* sodium copper gold arsenide Na₄CuAuAs₂ in Pmma: r2SCAN+rVV10 formation energy -0.49 eV per atom
* titanium mercury carbide Ti₃HgC in Pm3̄m: DFT (PBEsol) formation energy -0.59 eV per atom